Calculated properties

crystal; case; method; remark; result
(0001) surface of β-Si3N4 with 6.0 NH2 nm⁻² and 6.0 NH nm⁻²; "etch step (*N)2SiF2 + NH3(g) → (*N)SiF2(NH2) + *NH (NH3 breaking the Si-N back bond; once the site has reacted with 1 HF; the site also has a dative bond to *NH2), lateral cell area of 1.50 nm²"; transition-state theory on RPBE//r2SCAN+rVV10; r2SCAN+rVV10 missed its lab check on barriers; "log10 of the rate of crossing the barrier in s⁻¹ (from the gas at 1 Torr, per free site, 25 °C) -27.3; log10 of the rate of crossing the barrier in s⁻¹ (from the gas at 1 Torr, per free site, 250 °C) -14.9; log10 of the rate of crossing the barrier in s⁻¹ (from the gas at 1 Torr, per free site, 600 °C) -8.2"
amorphous SiO2 with 1.4 free OH per nm²; etch step (*O)3Si(OH) + HF(g) → (*O)2SiF(OH) + *OH (HF breaking the Si-O back bond), at the Si that starts bonded to O at 1.62, O at 1.63, O at 1.65 and O at 1.66 Å, whose 1.66 Å bond breaks, 1.45 nm² cell; transition-state theory on rev-vdW-DF2//r2SCAN+rVV10; "r2SCAN+rVV10 missed its lab check on barriers; one patch of a glass that a learned potential made; one site of one small amorphous model; the surface is metastable, as it has a lower form"; "log10 of the rate of crossing the barrier in s⁻¹ (from the gas at 1 Torr, per free site, 25 °C) -2.9; log10 of the rate of crossing the barrier in s⁻¹ (from the gas at 1 Torr, per free site, 250 °C) -0.7; log10 of the rate of crossing the barrier in s⁻¹ (from the gas at 1 Torr, per free site, 600 °C) 0.6; log10 of the rate constant of crossing the barrier in s⁻¹ (from the adsorbed state, 25 °C) 1.2; log10 of the rate constant of crossing the barrier in s⁻¹ (from the adsorbed state, 250 °C) 5.7; log10 of the rate constant of crossing the barrier in s⁻¹ (from the adsorbed state, 600 °C) 8.1"
H-Si(100) surface (2×1, 1 H on each dimer atom); "etch step H2O2(g) → OH (on the site's neighbour Si) + OH (on the site's own Si), with the surface's Si-Si parted (the first reaction of H2O2 near the Si-O back bond of (*O)2(*SiH)SiH; O inserted in two of its back bonds), periodic slab with a lateral area of 1.18 nm²"; transition-state theory on RPBE//r2SCAN+rVV10; "r2SCAN+rVV10 missed its lab check on barriers; another bond may react more easily"; "log10 of the rate of crossing the barrier in s⁻¹ (from the gas at 1 Torr, per free site, 25 °C) -7.9; log10 of the rate of crossing the barrier in s⁻¹ (from the gas at 1 Torr, per free site, 250 °C) -3.6; log10 of the rate of crossing the barrier in s⁻¹ (from the gas at 1 Torr, per free site, 600 °C) -1.0"
Cl-terminated Si(001)-(2×1) with one subsurface Ge atom directly below the reaction site; reaction SiCl2(g) + Cl* → SiCl3* (insertion in a surface bond) at a surface Si atom, 2.36 nm² slab cell; transition-state theory on HSE06-D3(BJ)//r2SCAN+rVV10; not checked against measurements; "log10 of the rate of crossing the barrier in s⁻¹ (from the gas at 1 Torr, per free site, 400 °C) 0.9; log10 of the rate of crossing the barrier in s⁻¹ (from the gas at 1 Torr, per free site, 600 °C) 1.0; log10 of the rate of crossing the barrier in s⁻¹ (from the gas at 1 Torr, per free site, 800 °C) 1.1; log10 of the rate of crossing the barrier in s⁻¹ (from the gas at 1 Torr, per free site, 1000 °C) 1.2; log10 of the rate constant of crossing the barrier in s⁻¹ (from the adsorbed state, 400 °C) 9.1; log10 of the rate constant of crossing the barrier in s⁻¹ (from the adsorbed state, 600 °C) 9.6"